PdSi3Sr in #107, (100) face, outermost layer PdSi3Sr, subsurface PdSi3Sr; r²SCAN; γ_surf: 0.87 J/m2
Fe4PtW in #216, (100) face, outermost layer half a layer of Pt, subsurface 2 Fe; r²SCAN; γ_surf: 2.65 J/m2